{"compound": "bare β-Si3N4 (0001) surface", "system": "surface Si atom (bonded to 3 N, and to N of the adsorbate; 0.4 Å below the adsorbate-free surface's top heavy atom) beside intact adsorbed N2, θ = 0.67 nm⁻²", "method": "r2SCAN on r2SCAN+rVV10 geometries", "remark": "the surface is metastable, as it has a lower form", "Bader charge on Si in the ground state [e]": 3.03, "Bader charge of Si with the core hole (hole charge included) [e]": 2.92}
{"compound": "bare Si(111), with adatoms and rest atoms (2×2)", "system": "surface Si atom (bonded to 4 Si; 1.1 Å below the adsorbate-free surface's top heavy atom; one of 2 alike) beside reacted AlMe2Cl (split into CH3AlCl (on Si) and CH3 (on Si)), coverage 0.65 per nm²", "method": "r2SCAN on r2SCAN+rVV10 geometries", "remark": "the real surface's full reconstruction is left out; other products may be lower", "Bader charge on Si in the ground state [e]": -0.04, "Bader charge of Si with the core hole (hole charge included) [e]": -1.38, "initial-state Si 2p3/2 CLS range over like atoms (max − min) [eV]": 0.09}
{"compound": "Ru(0001), with a full layer of H in fcc hollows", "system": "Si atom (in a molecule with no bond to the surface; bonded to N and 3 C) of intact adsorbed SiMe3(NEt2), coverage 0.99 per nm²", "method": "r2SCAN on r2SCAN+rVV10 geometries", "remark": "at best metastable, as a reacted form is lower; the hole is probably overscreened in this small cell", "Bader charge of Si with the core hole (hole charge included) [e]": 2.20, "adsorbate's uptake of Bader electrons in response to core ionisation (overstates the charge transfer)": 0.23}
{"compound": "amorphous InGaZnO4 with a surface OH density of 6.9 nm⁻²", "system": "Si atom (in a molecule with no bond to the surface; bonded to 3 H and N) of intact adsorbed SiH3(NiPr2), θ = 0.86 nm⁻²", "method": "r2SCAN on r2SCAN+rVV10 geometries", "remark": "one small patch, and a learned potential made the glass; the surface is metastable, as it has a lower form", "Bader charge on Si in the ground state [e]": 2.73, "Bader charge of Si with the core hole (hole charge included) [e]": 2.05, "adsorbate's uptake of Bader electrons in response to core ionisation (overstates the charge transfer)": 0.09}
{"compound": "4H-SiC", "space_group": "P63mc", "system": "interstitial Ir, 4H polytype, charge -1", "method": "DFT (r2SCAN)", "⟨q_Bader⟩ over 2 Si atoms at 4.0 Å from the defect centre [e]": 2.77}
{"compound": "zircon-type hafnium orthosilicate", "system": "(Al_Si + Si_Hf) complex, charge state -1", "method": "DFT (r2SCAN)", "Si Bader charge (one atom, 3.1 Å from the defect center) [e]": 3.19, "O Bader charge (one atom, 3.6 Å from the defect center) [e]": -1.55, "O Bader charge (one atom, 3.8 Å from the defect center) [e]": -1.47, "Si Bader charge (one atom, 3.9 Å from the defect center) [e]": 3.18, "Hf Bader charge (one atom, 4.3 Å from the defect center) [e]": 2.73}
{"compound": "monoclinic HfO2(001) between Ti3AlC(001) electrodes", "system": "added Si atom (bonded to 1 C at 1.99 Å, 2 Al at 2.72 to 2.73 Å and 1 Hf at 3.22 Å; in the electrode's outer plane) at Si on Ti's site (in the electrode's outer plane) in a stack", "method": "DFT (r2SCAN)", "remark": "one small model of the interface; atoms move off their sites; the stack's own moments are left out", "Bader charge on Si in the ground state [e]": -0.55}
{"compound": "a-SiO2 terminated by OSi(CH3)3 (2.1 nm⁻²) and OH (2.1 nm⁻²)", "system": "surface Si atom (bonded to O and 2 C, and to C of the adsorbate; 1.1 Å below the adsorbate-free surface's top heavy atom) beside reacted 3-hexyne (turned into C7H13 (with CH3 from the slab, on Si)), θ = 0.69 nm⁻²", "method": "r2SCAN on r2SCAN+rVV10 geometries", "remark": "one small patch, and a learned potential made the glass; the surface is metastable, as it has a lower form; other products may be lower", "Bader charge on Si in the ground state [e]": 2.90, "Bader charge of Si with the core hole (hole charge included) [e]": 2.17}
{"compound": "CoSi2(111) (bare, Si-Co-Si termination)", "system": "surface Si atom (bonded to 3 Co and 3 Si, and to F of the adsorbate; level with the adsorbate-free surface's top heavy atom; one of 2 alike) beside intact adsorbed TaF5, θ = 0.91 nm⁻²", "method": "r2SCAN on r2SCAN+rVV10 geometries", "remark": "partly dissociated, with a bond stretched by over 18%", "Bader charge on Si in the ground state [e]": 1.11, "Bader charge of Si with the core hole (hole charge included) [e]": 0.26}
{"compound": "bare AlN(10-10)", "system": "Si atom (in C5H16NSi2; bonded to N and 2 C, and to N of the surface) of reacted SiMe3(NHSiMe3) (split into C5H16NSi2 (on Al and N) and CH3 (on Al)), coverage 0.59 per nm²", "method": "r2SCAN on r2SCAN+rVV10 geometries", "remark": "other products may be lower", "Bader charge on Si in the ground state [e]": 2.88, "Bader charge of Si with the core hole (hole charge included) [e]": 2.28, "adsorbate's uptake of Bader electrons in response to core ionisation (overstates the charge transfer)": 0.39}
{"compound": "Si atom occupying an Cu site in amorphous Cu50Zr50", "system": "arithmetic mean over sites", "method": "DFT (r2SCAN)", "remark": "a learned potential made the glass", "net Bader charge of Si [e]": -1.53, "Bader atomic volume of Si [Å3]": 21.2, "on-site magnetic moment of Si [μB]": 0, "shortest Si–X distance (X = any atom) [Å]": 2.46}
{"compound": "pristine (001) facet of C54-type TiSi2", "system": "surface Si atom (bonded to 2 Si and 4 Ti, and to W of the adsorbate; 0.1 Å above the adsorbate-free surface's top heavy atom; one of 2 alike) beside reacted WCl6 (split into Cl3W (on Si and Ti) and 3 × Cl (on Ti)), θ = 0.64 nm⁻²", "method": "r2SCAN on r2SCAN+rVV10 geometries", "remark": "the thin slab distorts; the surface is metastable, as it has a lower form; other products may be lower", "Bader charge on Si in the ground state [e]": -0.46, "Bader charge of Si with the core hole (hole charge included) [e]": -1.02, "initial-state Si 2p3/2 CLS range over like atoms (max − min) [eV]": 0.07}
{"compound": "TiN(100) (clean surface)", "system": "Si atom (in H6NSi2; bonded to 3 H and N; one of 2 alike) of the adsorbed product of the step SiH3(NSi2H6) → SiH3* + NSi2H6*, θ = 0.86 nm⁻²", "method": "r2SCAN on r2SCAN+rVV10 geometries", "remark": "the program warned about the relaxation's electronic state; the product may have lower forms", "Bader charge on Si in the ground state [e]": 2.74, "Bader charge of Si with the core hole (hole charge included) [e]": 1.98, "adsorbate's uptake of Bader electrons in response to core ionisation (overstates the charge transfer)": 0.54}
{"compound": "bare W(110) surface", "system": "Si atom (in C5H13O2Si; bonded to 2 O and C, and to W of the surface) of reacted Si(nPr)(OMe)3 (split into C5H13O2Si (on W) and CH3O (on W)), θ = 0.67 nm⁻²", "method": "r2SCAN on r2SCAN+rVV10 geometries", "remark": "other products may be lower", "Bader charge on Si in the ground state [e]": 1.89, "Bader charge of Si with the core hole (hole charge included) [e]": 1.43, "adsorbate's uptake of Bader electrons in response to core ionisation (overstates the charge transfer)": 0.93}
{"compound": "hydroxylated alpha-phase Al2O3 (0001) with 15.3 × 10¹⁴ bridging OH groups per cm²", "system": "Si atom (in Cl4Si2; bonded to 3 Cl and Si) of the adsorbed product of the step O-H* + O-Si(SiCl3)Cl2* → (O)2Si(SiCl3)Cl* + HCl (earlier: Si2Cl6 binds at O-H and loses Cl as HCl; SiCl3 = trichlorosilyl), θ = 0.73 nm⁻²", "method": "r2SCAN on r2SCAN+rVV10 geometries", "remark": "the product may have lower forms", "Bader charge on Si in the ground state [e]": 1.86, "Bader charge of Si with the core hole (hole charge included) [e]": 1.33, "adsorbate's uptake of Bader electrons in response to core ionisation (overstates the charge transfer)": 0.18}
{"compound": "clean anatase TiO2(101)", "system": "Si atom (bonded to N and 3 C) of intact adsorbed SiMe3(NMe2), θ = 0.86 nm⁻²", "method": "r2SCAN on r2SCAN+rVV10 geometries", "Bader charge on Si in the ground state [e]": 2.84, "Bader charge of Si with the core hole (hole charge included) [e]": 2.00, "adsorbate's uptake of Bader electrons in response to core ionisation (overstates the charge transfer)": 0.11}